crystal; space group; system; functional; theoretical Eg (direct) [eV]
Sc2GaAlN4; P4/mmm; at 2.5 GPa; DFT-HSE06; 1.924
Ba5P4; Cmce; -; DFT-HSE06; 1.816